First-principles data

formula, symmetry, case, functional, surface energy γ [J m-2]
TiW3, Immm, (013) slab, r²SCAN, 3.44
Ti3IrO, Cmcm, (131) slab, r²SCAN, 2.06